Computed values

Calculations on cubic perovskite RbZnF3 in Pm-3m with GW (G0W0@PBEsol) yield a theoretical bandgap energy of 7.41 eV.

Calculations on cubic LiAg₂Ga in Fm3̄m, #225 with PBE yield a volume per atom of 16.2 A^3/atom.

Calculations on monoclinic In₂GaAl₂Sb₅ in Cm, #8 with r2SCAN yield a unit cell dimension a of 14.81 Å, a unit cell dimension b of 4.467 Å, a lattice parameter c of 10.95 Å, a density of 5.065 g/cm³, an average nearest-neighbor distance of 2.701 Å and a β angle of the conventional unit cell of 119.5 deg.

Calculations on TaNbO5 in P21/m (+1.6% biaxial strain in the (001) plane, other dimensions held) with PBE yield a me* of 0.71 m_0.